First-principles data

germanium [Fd-3m], undissociated screw dislocation with interstitial O at its core,, Burgers vector 1/2⟨110⟩, line along ⟨110⟩, core structure: glide set, reconstructed with a double period, one defect per 16.1 Å of line; HSE06 on r2SCAN geometries (remark: the same calculation in r2SCAN missed its lab check in Si; an electronic state is unsure); defect–dislocation interaction energy at defect charge q = 0, with attraction counted as positive: 1.31 eV
zinc-blende InP [F-43m], C on In's site, charge -1, C relaxed off the site; DFT (PBEsol) (remark: rough, as its electronic state depends on the k-points; the force constants are rough); on-site force constant of C along the softest direction: 2.9 eV/Å²; on-site IFC of C (intermediate axis): 20.5 eV/Å²; C self-force constant along the stiffest principal axis: 20.5 eV/Å²
OH adsorbed on Mo(110) precovered with 2.9 (CH3)3CN per nm², 1.75 nm² cell; RPBE//rev-vdW-DF2 (remark: the same calculation in rev-vdW-DF2 missed its lab check on clean surfaces); reaction energy of formation from gaseous H<sub>2</sub>O and gaseous H<sub>2</sub>: -0.65 eV
unmodified (001) face of monoclinic-phase WO<sub>3</sub>, etch step *W + *OH + HCl(g) → *W-Cl + H2O(g) (HCl turning OH into H2O; once the site has reacted with 1 HCl), 1.08 nm² cell; HSE06-D3(BJ)//r2SCAN+rVV10 (remark: not checked against measurements; a better way to the gas may need less); E<sub>des</sub> of the gaseous product: 2.11 eV